{"formula": "aluminum", "sg": "Fm-3m", "case": "cleavage along a (111) plane decorated with H interstitials, hydrogen sheet concentration 1.61/nm², equivalent to 1 in every 9 primitive planar cells, neutral supercell, split at an interlayer distance of 2.30 Å", "xc": "r2SCAN+rVV10 on r2SCAN geometries", "change in relaxed work of separation per H atom (bulk-to-surface segregation energy, negative if embrittling) [eV]": -0.58, "relative change in relaxed work of separation with respect to the pure crystal [%]": -6.9}